{"compound": "Fe6Sb6O17", "space_group": "P-4", "method": "r2SCAN+U", "density [g cm⁻³]": 5.30, "energy above the convex hull of competing phases [meV atom⁻¹]": 50}
{"compound": "Cu2PdAuO4", "space_group": "Pnnm", "method": "DFT (r2SCAN)", "density [g cm⁻³]": 8.44, "energy above the convex hull of competing phases [meV atom⁻¹]": 73, "atomization energy per atom [eV per atom]": 3.86, "density of states at the Fermi level [per eV per atom]": 0.10}
{"compound": "Sc3In(SH)4S4", "space_group": "P3m1", "method": "DFT (r2SCAN)", "density [g cm⁻³]": 2.74, "energy above the convex hull of competing phases [meV atom⁻¹]": 72, "atomization energy per atom [eV per atom]": 4.10}
{"compound": "YMg5SiH", "space_group": "P4/nmm", "method": "DFT (r2SCAN)", "density [g cm⁻³]": 2.57, "atomization energy per atom [eV per atom]": 2.70, "density of states at the Fermi level [per eV per atom]": 0.275}
{"compound": "SrBiSbO6", "space_group": "P312", "method": "DFT (r2SCAN)", "density [g cm⁻³]": 6.22, "energy above the convex hull of competing phases [meV atom⁻¹]": 15, "atomization energy per atom [eV per atom]": 4.41}
{"compound": "CsRb3InHf2ZrSbO12", "space_group": "P3m1", "method": "DFT (r2SCAN)", "density [g cm⁻³]": 6.91, "energy above the convex hull of competing phases [meV atom⁻¹]": 44}
{"compound": "Dy2O3", "space_group": "R-3m", "method": "DFT (r2SCAN)", "density [g cm⁻³]": 9.07, "energy above the convex hull of competing phases [meV atom⁻¹]": 202, "experiment": "Dy2O3 (Ia-3): density = 8.16 g/cm³"}
{"compound": "Ni5CuZnGa2As", "space_group": "R3m", "method": "r2SCAN+rVV10", "density [g cm⁻³]": 9.13, "energy above the convex hull of competing phases [meV atom⁻¹]": 70, "atomization energy per atom [eV per atom]": 4.18, "density of states at the Fermi level [per eV per atom]": 0.52}
{"compound": "GdScS3", "space_group": "Pnma", "method": "DFT (r2SCAN)", "density [g cm⁻³]": 4.59, "energy above the convex hull of competing phases [meV atom⁻¹]": -3, "atomization energy per atom [eV per atom]": 5.67}
{"compound": "Li2CdTiO4", "space_group": "I-42m", "method": "DFT (r2SCAN)", "density [g cm⁻³]": 4.16, "energy above the convex hull of competing phases [meV atom⁻¹]": 59, "atomization energy per atom [eV per atom]": 4.93}
{"compound": "WCoRu2", "space_group": "Cmcm", "method": "DFT (r2SCAN)", "density [g cm⁻³]": 13.99, "energy above the convex hull of competing phases [meV atom⁻¹]": 31, "atomization energy per atom [eV per atom]": 6.33, "density of states at the Fermi level [per eV per atom]": 0.65}
{"compound": "InTaO3", "space_group": "Fd-3m", "method": "DFT (r2SCAN)", "density [g cm⁻³]": 7.71, "energy above the convex hull of competing phases [meV atom⁻¹]": 58, "atomization energy per atom [eV per atom]": 6.21, "density of states at the Fermi level [per eV per atom]": 0.05}